First-principles data

- CuW$_2$CS$_2$ (space group P3m1): r2SCAN E$_{form}$ -0.22 eV/atom